{"compound": "a-In-Ga-Zn-O (In:Ga:Zn = 3:1:2) containing an H_i defect", "system": "q = 0, d(H–Zn) = 1.68 Å, 1.79 Å, d_min(H···O) = 2.58 Å", "method": "r2SCAN meta-GGA", "remark": "a learned potential made the glass", "Bader charge of H [e]": -0.31}
{"compound": "(101)-oriented alpha-cristobalite SiO2 with 4.9 Q3 Si-OH surface sites per nm²", "system": "band of the Si-O stretch of O bonded to Hf and Si (one mode per cell) at the reacting site after the step O-H* + Hf(OMe)4 → O-Hf(OMe)3* + MeOH, cell area 1.6 nm²", "method": "DFT (PBEsol)", "remark": "the product may have lower forms", "mean length of the stretching bonds [Å]": 1.614}
{"compound": "wurtzite GaN", "space_group": "P63mc", "system": "N on Ga's site, charge 0, C3v symmetry, local vibrational mode: the 4th highest of 4 found about its light atoms, 2-fold degenerate, in a phonon gap", "method": "r2SCAN meta-GGA", "remark": "its lab check passed, but had no case like this; the structure may be metastable in r2SCAN; further local modes may be missing; may depend on the cell's size and k-points", "isotope shift of the harmonic wavenumber (¹⁵N in place of ¹⁴N at the defect's N) [cm-1]": -3.4}
{"compound": "the reaction Mo(CO)6* → Mo(CO)5* + CO* on Mo(110) precovered with 11.4 H per nm²", "system": "1.75 nm² cell", "method": "rev-vdW-DF2", "Mo-C distance in the transition state (breaking bond) [Å]": 2.76, "magnitude of the transition state's imaginary frequency (rigid slab) [cm-1]": 100, "net Bader charge on the adsorbate in the transition state [e]": -2.67, "zero-point correction to the forward barrier [eV]": -0.01}